Crystal, Symmetry, Method, Result
Ag3Al2BO12Si3, No. 5, HSE06, net spin moment 0.00 Bohr magnetons per atom
AlFePd2, No. 139, r²SCAN, volume per atom 14.1 Å³ per atom
(01-15) La2O4Sr surface, No. 166, r2SCAN+rVV10, surface energy σ 0.85 J m⁻²
HgMgSe2, No. 31, r2SCAN+rVV10, E_form -0.83 eV per atom
Al2Ca4Sb2Se3, No. 12, r²SCAN, modulus of rigidity 31 GPa; E 76 GPa
B8Hg2Sc5, No. 71, r²SCAN, mass per unit volume 6.50 g/cm^3; decomposition energy (negative if stable) 70 meV/atom; cohesive energy 5.43 eV per atom; electronic density of states at the Fermi level N(EF) 0.28 per eV per atom
LiSnP, R3m, HSE06, theoretical minimum direct band gap 2.04 eV
ScPt7, I4/mmm, r²SCAN, modulus of rigidity 82 GPa; E 220 GPa
Ir2Ru3V, No. 63, r²SCAN, E_form -0.28 eV per atom
In17Mo2O36RuW, No. 1, r²SCAN, net spin moment 0.09 Bohr magnetons per atom
(110) In26LiP26W surface, No. 216, r²SCAN, ionization potential 5.39 eV
Mg3FeO4, I4/mmm, r2SCAN+U, theoretical minimum direct band gap 2.92 eV